Q: What does PET-OMAD-S (machine-learned potential) give for InGaSb2Se2Te4 (Pm) (remark: doubtful: it includes the strain energy of another functional's geometry)?
A: The E_mix (ref. InSbSeTe2 and GaSbSeTe2, both R3m) is 11.54 meV per atom.

Task: estimate the optB88-vdW result for the Ir_{Pt} defect in PtNiAl3 (P3m1) (1 of 6 replaced) (remark: doubtful: it includes the strain energy of another functional's geometry).
Answer: substitutional energy 0.25 eV

Q: What does DFT-LDA give for the P_{Se} defect (site 2 of 2) in La8GeSe7 (I4/mmm) (1 of 14 replaced) (remark: doubtful: it includes the strain energy of another functional's geometry)?
A: The substitutional energy is 0.64 eV.

Q: What does r2SCAN meta-GGA give for the neutral V_{Cu} defect (site 2 of 5) in SrZrCu10 (Pmmm) (simulation box of 24 atoms)?
A: The electronic density of states near the Fermi level (within about 0.4 eV) is 0.521 states/eV per atom.

Q: What does GGA-PBEsol give for Mn3CrPt12 (Im-3m)?
A: The enthalpy of formation is -0.29 eV/atom.

Q: What does GGA-PBEsol give for K3AgAu2As2 (C2/m)?
A: The B0 is 27 GPa.

Task: estimate the r2SCAN meta-GGA result for the neutral V_{Ir} defect in IrNi5 (P-62m) (simulation box of 36 atoms).
Answer: avg. 1NN radial relaxation around the defect (+ outward, − inward) -0.047 Å and largest displacement of a host atom 0.047 Å

Q: What does r2SCAN meta-GGA give for Fe substituting for Ni in Ti3Ni2Si4 (C2/m) (1 in 8)?
A: The electronic density of states near the Fermi level (within about 0.4 eV) is 0.533 states/eV per atom.